Simulation summary

[HSE] alpha-Al2O3 in #167, (Mg_Al–Y_Al) defect complex, charge +2, spin 3/2, about C1 symmetry, nucleus: Al with 6 O at 1.83 to 2.00 Å, 1.89 Å from the atom with the most spin (remark: the isotropic part lacks core polarization): ²⁷Al isotropic hyperfine coupling constant = -8.66 MHz, ²⁷Al dipolar hyperfine coupling b (A_∥ = a_iso + 2b) = 0.36 MHz
[HSE] wurtzite AlN in #186, (Ca_Al–Zr_Al) defect complex, charge -1, spin 1/2, about Cs symmetry, nucleus: Al with 4 N at 1.89 to 1.90 Å, 5.29 Å from the atom with the most spin (remark: the isotropic part lacks core polarization): ²⁷Al isotropic hyperfine coupling constant = 7.02 MHz, ²⁷Al dipolar hyperfine coupling b (A_∥ = a_iso + 2b) = 0.40 MHz